Computed values

Calculations on a vacant Ga site holding 3 added H near the interface between amorphous SiO2 and the amorphous InGaZnO4 beneath it (2.6 angstroms inside the InGaZnO4 (amorphous) from interface 1) with HSE (remark: one site in one model; includes a wider rearrangement of the stack; not checked against measurements) yield a binding energy (positive if bound) relative to 3 separate atoms of interstitial H 6.0 Å into the amorphous InGaZnO4, Fermi level at mid-gap of amorphous InGaZnO4 of 1.23 eV and a binding energy, positive = bound, referenced to 3 separate H interstitial atoms 6.0 Å into the amorphous InGaZnO4, at E_F = E_C(a-InGaZnO4) of 1.93 eV.